{"compound": "Ta2Te", "space_group": "P4/nmm", "system": "2D sheet, layer number N = 1", "method": "rev-vdW-DF2", "formation energy from the elements [eV/atom]": -0.13}
{"compound": "Cd4Zn2Te3S3", "space_group": "C2", "method": "PET-MAD-S 1.6+D3(BJ) (machine-learned potential)", "formation energy from the elements [eV/atom]": -0.69}
{"compound": "In8P3NAs4", "space_group": "R3m", "method": "r²SCAN", "remark": "doubtful: it includes the strain energy of another functional's geometry", "formation energy from the elements [eV/atom]": -0.26}
{"compound": "Cu2MnNiAs2", "space_group": "P2_1/m", "method": "MACE-MPA-0 (machine-learned potential)", "formation energy from the elements [eV/atom]": -0.06}